compound & space group & system & functional & result \\
\hline
La₂AsTe & P4/mmm, #123 & at the lattice parameters of La₂AsSe & PBEsol & theoretical bandgap 0.00 eV \\
FrCsTiCl6 & F-43m & - & PET-MAD-S 1.6+D3(BJ) (machine-learned potential) & bulk elastic modulus 19 GPa \\
Cu5ZnSe & P4/mmm & on the lattice of Ni5ZnSe & LDA & mean density of states in a window of roughly ±0.2 eV centred on EF 0.274 states/eV per atom \\
ordered Rb₃Au₂Br₀.₅Cl₀.₅ & I4/mmm, #139 & at the lattice parameters of Cs₆Au₄BrCl & DD-RSH-CAM & theoretical bandgap 2.06 eV \\
GaIn₂B₂N₅ & Cm, #8 & - & PBEsol & G_VRH 89.23 GPa; modulus of elasticity (Hill average) 234.2 GPa; ω_max(Γ) of the simulation cell 934.3 cm^-1; Poisson's ratio νH in the Hill approximation 0.313; longitudinal sound velocity vl (polycrystalline) 7.146 km s⁻¹; isotropic aggregate VS 3.731 km s⁻¹ \\
Hf₄PdAl & I422, #97 & - & PBEsol & crystal density 12.14 g/cm³; mean nearest-neighbour (NN) spacing 2.752 angstrom; a 6.754 angstrom; c 5.079 angstrom; Pd-site bond length averaged over the 2 nearest neighbours 2.540 angstrom \\
Ca₂CN₂I₂ & C2/m, #12 & - & PET-OMAD-S (machine-learned potential) & volume 24.8 Å3/atom \\
InGa3Te2Se2 & R3m & -1% biaxial strain in the (0001) plane & r2SCAN+D3(BJ) & a 3.935 angstrom; c 50.42 angstrom; crystal density 5.432 g/cm³; mean nearest-neighbour (NN) spacing 2.549 angstrom; shortest center-to-vertex distance in the Se coordination polyhedron 2.513 angstrom; longest Se bond length in the first coordination shell 2.515 angstrom \\